{"formula": "CdHgSe2", "sg": "Pmn21, No. 31", "case": "(010) surface plane, terminated by CdSe over CdSe, from the bulk band edges", "xc": "r2SCAN+rVV10", "E_vac − E_CBM [eV]": 5.6}
{"formula": "α-quartz silica", "case": "O(i) defect", "xc": "r2SCAN with HSE06 band edges", "unpaired electron count at charge +1": 1, "unpaired electron count at charge 0": 0.00, "unpaired electron count at charge -1": 1, "unpaired electron count at charge -2": 0.00}